Simulation summary

K2SiCl6 [Fm-3m]; DFT-HSE06; calculated minimum direct band gap 4.625 eV